α-cristobalite SiO2(101) with 4.9 single silanols per nm², band of the symmetric C-H stretch of CH2 bonded to C and N (mixed with the symmetric C-H stretch of CH3 bonded to N; the lower in wavenumber of 2 such; one mode per cell) at the reacting site after the step O-H* + Hf(NEtMe)4 → O-Hf(NEtMe)3* + HNEtMe, 1.6 nm² cell
functional: r2SCAN+rVV10
remark: not checked against measurements; the product may have lower forms
absolute IR intensity A per cell (E-field perpendicular to the surface): 16 km/mol